When Dy₂CdGe₂ in P4/mbm is calculated with r2SCAN + SOC (remark: The undoped crystal's own electrons and holes change the coefficient by 10 μV/K or more up to 10²¹ per cm³ at 300 K, up to 10²¹ at 600 K and up to 10²¹ at 900 K, and the second set's often at heavier doping and lower temperature too. Those values hang on the overlap, and on giving electrons and holes the same relaxation time. r2SCAN can close a real gap. In the DFT code and without spin-orbit coupling, HSE06 gives these bands no gap), the undoped Seebeck coefficient (a, 300 K) is 7 μV/K, the undoped Seebeck coefficient (a, 600 K) is 17 μV/K, the undoped Seebeck coefficient (a, 900 K) is 27 μV/K, the undoped Seebeck coefficient (c, 300 K) is -10 μV/K, the undoped Seebeck coefficient (c, 600 K) is -17 μV/K and the undoped Seebeck coefficient (c, 900 K) is -22 μV/K.
We ran HSE06 + SOC on electrons as charge carriers in barium trimolybdate (BaMo₃O₁₀) in P2₁/c and found that its Seebeck coefficient at 900 K (doping 1e+18 per cm³) is -723 μV/K, its Seebeck coefficient at 900 K (doping 1e+19 per cm³) is -524 μV/K, its Seebeck coefficient at 900 K (doping 1e+20 per cm³) is -326 μV/K and its Seebeck coefficient at 900 K (doping 1e+21 per cm³) is -121 μV/K.
When rhombohedral barium bismuthate is calculated with HSE06 + SOC, the undoped Seebeck coefficient (600 K) is -194 μV/K and the undoped Seebeck coefficient (900 K) is -131 μV/K.
When orthorhombic aluminium magnesium boride is calculated with r2SCAN meta-GGA, the highest phonon frequency is 1072 cm-1, the mean phonon frequency is 628 cm-1, the Debye temperature of the mean phonon frequency is 1205 K, the widest phonon gap is 36 cm-1, the zero point energy is 116.8 meV/atom and the isochoric specific heat at 298 K is 0.996 J/(g K).
When SrSb₂F₁₂ in P1̄ is calculated with r2SCAN+rVV10, the energy of formation is -2.91 eV per atom.
We ran HSE06 + SOC on p-type transport in Li₄Ca₂MgSi₂N₆ in C2/m and found that its Seebeck coefficient at 300 K (doping 1e+18 per cm³) is 682 μV/K, its Seebeck coefficient at 300 K (doping 1e+19 per cm³) is 484 μV/K, its Seebeck coefficient at 300 K (doping 1e+20 per cm³) is 292 μV/K and its Seebeck coefficient at 300 K (doping 1e+21 per cm³) is 126 μV/K.
When Sr₃Ge₂B₆O₁₆ in P1̄ is calculated with r2SCAN meta-GGA, the rms displacement at 298 K (B, a) is 0.073 Å, the rms displacement at 298 K (B, b) is 0.075 Å, the rms displacement at 298 K (B, c) is 0.071 Å, the rms displacement at 298 K (O, a) is 0.084 Å, the rms displacement at 298 K (O, b) is 0.091 Å and the rms displacement at 298 K (O, c) is 0.086 Å.
When half-Heusler ThPtSn is calculated with r2SCAN meta-GGA, the largest Pockels coefficient is 1.58 pm/V, the largest n3r is 162 pm/V, the largest n3r over the permittivity along the field is 6.64 pm/V and the refractive index is 4.68.